DFT results

Calculations on Sn3Zn3Cu6Se4S8 (space group Cm) with r2SCAN + spin-orbit coupling yield a r2SCAN band gap with spin-orbit coupling of 0.19 eV.

With DFT-r2SCAN, we obtain for SnP3O9 (space group P-6c2) a distance between the nearest phosphorus and oxygen atoms of 1.49 Å and a distance between the nearest tin and oxygen atoms of 2.21 Å.